[HSE06 hybrid DFT] NiS3O9 in Cc, (010) surface, ending in half a plane of Ni over O, from the bulk band edges: E_vac − E_CBM = 5.93 eV
[r2SCAN with HSE06 band edges] BaGa(BO3)F2 in P6_3/m, chlorine replacing oxygen, in the growth that favours it most: formation energy for EF in the middle of the band gap = 2.61 eV
[r2SCAN with HSE06 band edges] SrMgB2O5 in P21/c, Si on B's site, site 4e at 0.36 0.63 0.12: ZPL position for hole capture by a center of charge -1 = 4.18 eV, lattice relaxation energy for hole capture by the -1 charge state = 1.89 eV, avg. phonon energy (h⁺ capture at q = -1) = 81 meV, Huang–Rhys factor S (lower bound, hole capture, q = -1) = 23.2, classical barrier for nonradiative hole capture in charge state -1 = 0.69 eV, peak emission energy Eem for hole capture at charge -1 (if radiative) = 2.29 eV
[r2SCAN+rVV10] La4GeBiTe2 in P2/m, (10-1)-oriented surface, outermost layer La2GeTe, subsurface La: work function φ = 3.11 eV
[r2SCAN meta-GGA] Mo2IrB2 in Pnnm, (100) surface, ending in Mo over IrB2: displacement of surface molybdenum atoms away from the middle of the slab = -0.13 Å
[r2SCAN meta-GGA] TmAu2 in I4/mmm, (001)-oriented surface, outermost layer Au, subsurface Tm: work function φ = 4.71 eV
[r2SCAN with HSE06 band edges] cordierite (Mg2Al4Si5O18), fluorine replacing oxygen, site 8l at 0.25 0.54 0, in the growth that favours it most: defect formation energy at the valence band maximum (q = +1) = -2.58 eV, defect formation energy at the valence band maximum (q = 0) = 3.08 eV, defect formation energy at the valence band maximum (q = -1) = 7.65 eV
[r2SCAN+rVV10 with HSE06 band edges] Cd4Te3Se in P-43m, terbium replacing cadmium, in the growth that favours it most: formation energy for EF in the middle of the band gap = 1.25 eV
[HSE06 hybrid DFT] vacancy-ordered double perovskite Rb2PdBr6 in Fm-3m, (110) surface, ending in 2 Br over Rb2PdBr2, from the bulk band edges: ionization potential = 7.27 eV
[r2SCAN meta-GGA] TiFeP in Pnma, dilute Al solute (remark: it replaces P; with a chemical potential of -2.33 eV for the replaced atom): dissolution energy from the elemental solute = -0.01 eV
[r2SCAN meta-GGA] Ca4V2O9 in P-3c1, (0001)-oriented surface, outermost layer Ca, subsurface 3 O, from the bulk band edges: ionization potential = 3.73 eV
[HSE06 hybrid DFT] α-Al2O3, defect pair of lanthanum replacing aluminum and interstitial copper (remark: the host may rearrange around La_Al–Cu_i(-1); shallow levels aren't counted): min. stable charge state = -1 e
[r2SCAN with HSE06 band edges] Ba4SrO5 in I4/m, lanthanum replacing strontium, in the growth that favours it most: formation energy for EF in the middle of the band gap = -1.81 eV
[r2SCAN+rVV10] Sb2Te2S in R-3m, (01-111)-oriented surface, outermost layer Te, subsurface Sb, from the bulk band edges: E_vac − E_CBM = 4.25 eV
[r2SCAN meta-GGA] L11 PtCu, (10-11)-oriented surface, outermost layer a half-occupied layer of Pt, subsurface Cu: displacement of surface platinum atoms away from the middle of the slab = -0.16 Å
[r2SCAN meta-GGA] B20 CoSi in P2_13, dilute Al solute (remark: it replaces Si): heat of solution ΔH_sol at the solubility limit = 0.20 eV, change in volume on solute incorporation = 2.3 Å³ per solute atom